Within PBEsol, RhIn2 [P4/mmm] is found to have a formation energy of -0.33 eV per atom.

Within PBEsol, monoclinic Mg2ZrTi3O10 (magnesium zirconium titanium oxide) [No. 8] is found to have a transverse speed of sound in a polycrystal of 4.190 km/s and an elastic Debye temperature of 613.0 K.

monoclinic Al1 Ga3 N3 Sb1 [No. 8] was studied in PET-MAD-S 1.6 (machine-learned potential), where its shear modulus (Hill average) equals 67.01 GPa, its Young's modulus (Hill average) equals 170.9 GPa, its Poisson's ratio (Hill average) equals 0.275, its longitudinal speed of sound in a polycrystal equals 6.166 km/s, its transverse speed of sound in a polycrystal equals 3.433 km/s and its elastic Debye temperature equals 465.7 K.

Within mBEEF, Mg3ZnO4 [P3m1] (+1.5% biaxial strain in the (0001) plane) is found to have an energy relative to the unstrained cell of 4.327 meV/atom and a mean in-plane stress, positive in tension of 3.627 GPa.

InSiS3 [P-31m] (+0.5% biaxial strain in the (0001) plane) was studied in LDA, where its volume equals 20.9 Å³ per atom.

hexagonal TaNi2 intermetallic [No. 191] (on the lattice of MoNi2) was studied in PBEsol, where its magnetic moment equals 0.00 μB per atom.

Within PBEsol, monoclinic Au2 Ca1 Ge1 S2 Se2 [No. 5] is found to have an electron effective mass of 0.31 electron masses.

rhombohedral Se1 Si1 Y2 [No. 166] was studied in PBEsol, where its resistivity times mean free path, ρλ (mean over directions) equals 40.45 10⁻¹⁶ Ω m², its resistivity times mean free path, ρλ (in the basal plane) equals 35.06 10⁻¹⁶ Ω m², its resistivity times mean free path, ρλ (along c) equals 58.36 10⁻¹⁶ Ω m², its Poisson's ratio (Hill average) equals 0.259, its longitudinal speed of sound in a polycrystal equals 5.094 km/s and its transverse speed of sound in a polycrystal equals 2.905 km/s.

Within HSE06, KBr2 [C2/m] (+4.5% biaxial strain in the (100) plane, other dimensions held) is found to have a calculated smallest direct gap of 3.341 eV, an energy relative to the unstrained cell of 11.64 meV/atom and a mean in-plane stress, positive in tension of 0.904 GPa.

Within MS0, LaMnAsO6 [P312] is found to have a hole mass (harmonic mean over directions) of 2.473 m_e and a largest spin moment on one atom of 2.702 μB.

Within PBEsol, rhombohedral Cd4 S4 Se1 Zn1 [No. 160] (remark: without LO-TO splitting) is found to have a highest zone-center phonon of 318 cm⁻¹.

Within HSE06+BSE, trigonal RbHgScF6 (rubidium mercury scandium fluoride) [No. 149] (+1.2% uniaxial strain along [11-20]) is found to have a binding energy of the lowest direct exciton of 2.220 eV, an energy of the lowest bright exciton of 3.184 eV and a refractive index at 589 nm with excitons of 1.581.

Within PBEsol, monoclinic ordered Ge0.25Sn0.125Si0.625 [No. 8] is found to have a density of states within about 0.4 eV of the Fermi level of 0.078 states/eV per atom, a highest zone-centre vibration of the computed cell of 485.5 cm⁻¹ and an energy of mixing from GeSi3 and GeSn3 in the Cmme structure of 49.27 meV/atom.

Within optB88-vdW, rhombohedral HfZrTiS6 (hafnium zirconium titanium sulfide) [No. 146] is found to have a hole mass (harmonic mean over directions) of 0.625 m_e.

orthorhombic Co3 Ge1 Mn3 Si2 Zr3 [No. 44] was studied in HSE06, where its calculated band gap equals 1.39 eV.

Within LDA, tetragonal Y3Ru2Ni intermetallic [No. 123] is found to have a volume of 18.2 Å³ per atom.